Calculated properties

Q: What does r2SCAN molecular dynamics give for the O primary knock-on atom (PKA) in IGZO (Ga/Zn-ordered layered cell with b shortest and c longest, coordinated by 2 Ga and 2 Zn, 182-atom cell at 0 K, launched roughly opposite one of its bonds (≈3° off), 62° off the closest bond direction, 102° to c, missing the O atom 4.2 Å downrange by 1.0 Å, one MD trajectory at 15.7 eV recoil energy) (remark: may be off, as a trajectory didn't conserve energy well)?
A: The kinetic energy of the struck atom (at 27.48 fs) is 2.76 eV, the kinetic energy of the struck atom (at 42.66 fs) is 1.53 eV, the kinetic energy of the struck atom (at 63.37 fs) is 0.32 eV, the kinetic energy of the struck atom (at 94.01 fs) is 0.12 eV, the kinetic energy of the struck atom (at 142 fs) is 0.07 eV and the kinetic energy of the struck atom (at 208.6 fs) is 0.24 eV.